First-principles data

## the Pd adatom on Pd/Si-terminated Fe2P-type Pd2Si(11-21), top atoms shifted to the lowest form found in the cut's own cell
r2SCAN results
remark: not checked against measurements; the crystal distorts easily, so it may depend on the cell; the path runs obliquely to this direction
unstable-mode frequency at the saddle point, across [11-2] (magnitude): 0.8 THz

## Si adatom on Si-terminated fluorite CoSi2(311), most stable bulk-truncated termination
r2SCAN results
remark: not checked against measurements; this ideal face wouldn't be stable in equilibrium
imaginary frequency of the transition state for diffusion along [0-11] (absolute value): 1.1 THz